Computed values

r²SCAN gives CaTi₂N₃ (space group #164) a density of 4.58 g/cm³, an energy above competing phases of 14 meV/atom, a cohesive energy of 6.03 eV/atom and a states at Fermi level of 0.28 per eV per atom.
r²SCAN gives Rh₃Te₈ (space group #148) a density of 8.02 g/cm³, an energy above competing phases of -10 meV/atom, a cohesive energy of 3.53 eV/atom and a states at Fermi level of 0.29 per eV per atom.
r²SCAN predicts that Ba₂CdAs₂ (space group #36) has a density of 5.42 g/cm³, an energy above competing phases of -70 meV/atom and a cohesive energy of 3.34 eV/atom.
r²SCAN gives alpha-Ag₃VO₄ a density of 6.30 g/cm³, an energy above competing phases of -49 meV/atom and a cohesive energy of 4.34 eV/atom.
r²SCAN predicts that PrPtSb (space group #186) has a density of 10.22 g/cm³, an energy above competing phases of 16 meV/atom and a states at Fermi level of 0.25 per eV per atom.
r²SCAN gives silver subfluoride (Ag₂F) (space group #164) a density of 8.76 g/cm³, an energy above competing phases of -35 meV/atom, a cohesive energy of 3.04 eV/atom and a states at Fermi level of 0.11 per eV per atom. As measured, it has a density of 8.57 g/cm³.
r²SCAN predicts that Er₂Cu₂In (space group #127) has a density of 9.44 g/cm³, an energy above competing phases of -38 meV/atom and a states at Fermi level of 0.76 per eV per atom.
r²SCAN gives PuPt₃ (space group #221) a density of 19.43 g/cm³, an energy above competing phases of -14 meV/atom and a cohesive energy of 5.94 eV/atom.
r²SCAN+rVV10 gives ordered Mg₀.₄Zn₀.₆Se₀.₂S₀.₈ (space group #8) a density of 3.54 g/cm³, an energy above competing phases of 34 meV/atom and a cohesive energy of 3.57 eV/atom.
r²SCAN gives V₆MnGa (space group #200) a density of 6.77 g/cm³, an energy above competing phases of 27 meV/atom, a cohesive energy of 4.42 eV/atom and a states at Fermi level of 0.55 per eV per atom.
r²SCAN+rVV10 gives La₁₀Sn₄O₃ (space group #139) a density of 6.89 g/cm³, an energy above competing phases of 24 meV/atom, a cohesive energy of 5.43 eV/atom and a states at Fermi level of 0.85 per eV per atom.
r²SCAN predicts that SrZnSnSe₄ (space group #40) has a density of 4.87 g/cm³, an energy above competing phases of 3 meV/atom and a cohesive energy of 3.48 eV/atom. As measured, SrZnSnSe4 (orthorhombic) has a density of 5.009 g/cm³ (X-ray density).
r²SCAN predicts that BaAg2 (space group Imma) has a density of 6.87 g/cm³, an energy above competing phases of 8 meV/atom, a cohesive energy of 2.87 eV/atom and a states at Fermi level of 0.32 per eV per atom.
r²SCAN predicts that CaAgSb (space group #62) has a density of 5.98 g/cm³, an energy above competing phases of 7 meV/atom and a cohesive energy of 3.30 eV/atom.
r²SCAN+rVV10 gives KTi₄Se₈ (space group #166) a density of 4.04 g/cm³, an energy above competing phases of 8 meV/atom, a cohesive energy of 4.61 eV/atom and a states at Fermi level of 0.42 per eV per atom.
r²SCAN predicts that ErNi₅B₂ (space group #71) has a density of 9.23 g/cm³, an energy above competing phases of 12 meV/atom and a states at Fermi level of 0.49 per eV per atom.
r²SCAN+D4 predicts that mitrofanovite Pt₃Te₄ has a density of 10.92 g/cm³, an energy above competing phases of -6 meV/atom and a states at Fermi level of 0.29 per eV per atom.
r²SCAN+rVV10 predicts that Tb(SH)S (space group #11) has a density of 4.90 g/cm³ and an energy above competing phases of 4 meV/atom.
r²SCAN+D4 gives As₂Te₂S (space group #166) a density of 5.63 g/cm³ and an energy above competing phases of 35 meV/atom.
r²SCAN+rVV10 predicts that CaHg₂Se₂S (space group #36) has a density of 5.90 g/cm³, an energy above competing phases of 179 meV/atom and a cohesive energy of 2.85 eV/atom.
r²SCAN+rVV10 gives InSbSe (space group #62) a density of 5.57 g/cm³, an energy above competing phases of 14 meV/atom and a cohesive energy of 3.14 eV/atom.
r²SCAN gives SrCaLaBiO6 (space group Pc) a density of 6.37 g/cm³, an energy above competing phases of -24 meV/atom and a cohesive energy of 5.36 eV/atom.
r²SCAN gives Zn₂Te₃O₈ (space group #15) a density of 5.54 g/cm³, an energy above competing phases of -15 meV/atom and a cohesive energy of 3.78 eV/atom.
r²SCAN+rVV10 gives CsNdCdTe3 (space group Cmcm) a density of 5.58 g/cm³ and an energy above competing phases of -23 meV/atom. Measurements on CsNdCdTe3 (Cmcm) find a density of 5.596 g/cm³ (orthorhombic, calculated from X-ray cell).
r²SCAN gives ordered Hf₀.₅Zr₀.₅Ru (space group #225) a density of 11.47 g/cm³, an energy above competing phases of 1 meV/atom, a cohesive energy of 6.95 eV/atom and a states at Fermi level of 0.19 per eV per atom.
r²SCAN gives ScTiO (space group #129) a density of 4.51 g/cm³, an energy above competing phases of 29 meV/atom, a cohesive energy of 5.97 eV/atom and a states at Fermi level of 0.61 per eV per atom.
r²SCAN predicts that ordered Mg₀.₇₅Zn₀.₂₅Se (space group #215) has a density of 3.71 g/cm³, an energy above competing phases of 16 meV/atom and a cohesive energy of 3.39 eV/atom.
r²SCAN gives SrCuScTe₃ (space group #62) a density of 5.71 g/cm³, an energy above competing phases of -3 meV/atom and a cohesive energy of 4.06 eV/atom.
r²SCAN gives CsS₃ (space group #2) a density of 2.98 g/cm³, an energy above competing phases of -4 meV/atom and a cohesive energy of 3.05 eV/atom. Measurements on it find a density of 3.076 g/cm³ (triclinic).
r²SCAN gives Lu2TiO5 (space group Ama2) a density of 7.13 g/cm³, an energy above competing phases of 63 meV/atom and a cohesive energy of 7.08 eV/atom.
r²SCAN+rVV10 gives Y₃GaS₆ (space group #36) a density of 3.88 g/cm³, an energy above competing phases of -10 meV/atom and a cohesive energy of 5.49 eV/atom.
r²SCAN predicts that Tl3FeCl5 (space group I4/mcm) has a density of 5.48 g/cm³, an energy above competing phases of 6 meV/atom and a cohesive energy of 3.10 eV/atom.